Simulation summary

Ti4AuAsO2 [P-6m2, no. 187]; MS1; cell volume per atom 13.3 Å3/atom
HfOSe [P4/nmm, no. 129], -1.5% biaxial strain in the (110) plane; PBEsol; cell volume per atom 14.0 Å3/atom
C3H20N4S10 [Fmm2, no. 42], at 0.5 GPa; r2SCAN+rVV10; cell volume per atom 13.0 Å3/atom
Ta2W2Cu [I4/mmm, no. 139]; PET-OMat-S (machine-learned potential); cell volume per atom 16.2 Å3/atom
Sr2SH2 [P-3m1]; vdW-DF-cx; cell volume per atom 20.8 Å3/atom
PNO2F6 [C2/m, no. 12], +1% biaxial strain in the (001) plane; r2SCAN+D3(BJ); cell volume per atom 11.5 Å3/atom
Cu2Ga4S6IBr [P1, no. 1]; PBEsol; cell volume per atom 21.8 Å3/atom
LaInHgTe3 [Cmcm, no. 63]; r2SCAN; cell volume per atom 34.9 Å3/atom